DFT results

Crystal	Symmetry	Theory	Result
tetragonal LiLuO2	I4_1/amd	r2SCAN meta-GGA	net moment 0.00 μB/atom
orthorhombic ordered HoGe0.25Si0.75	Pmm2	r2SCAN meta-GGA	phonon-limited resistivity at 300 K 25.0 μΩ cm
cubic In4BiAs3	P-43m	r²SCAN+rVV10	density 6.10 g/cm³; energy above competing phases 37 meV/atom; cohesive energy 3.03 eV/atom; states at Fermi level 0.00 per eV per atom
Zn2Sn2SbP3	C2	r²SCAN+rVV10	volume 24.3 Å³/atom
rhombohedral GeSb2Se4	R3m	r²SCAN+rVV10	volume 25.9 Å³/atom
HP3-SiS2	-	strained cells' stresses (r²SCAN)	longitudinal modulus, as AMSET was given it 59 GPa
Y2Ni12P7	P-6	anisotropic Eliashberg theory in r²SCAN	superconducting temperature by anisotropic Eliashberg theory in r2SCAN 0.2 K
MgMnPF	P4/nmm	r2SCAN meta-GGA	net moment 0.00 μB/atom